Computed values

Calculations on Sr3As4 (Fdd2) (temperature: 600, bands: hse06, carriers: electrons, doping: 19) with AMSET without the carriers' screening of phonons (r2SCAN's bands fitted to HSE06's, with spin-orbit coupling) yield a S (AMSET, n_e = 10¹⁹ cm⁻³, T = 600 K) of -369 μV K⁻¹, an AMSET-calculated power factor (PF) at 600 K, maximised over electron concentration of 12.1 μW/(cm K²), an AMSET-calculated best-axis power factor (PF) at 600 K, maximized over electron concentration of 13.7 μW/(cm K²), an n-type power factor anisotropy at 600 K (AMSET, best-axis peak over worst-axis value at the same doping) of 1.4 and a maximum n-type thermoelectric figure of merit at 600 K for an assumed κ_L of 0.47.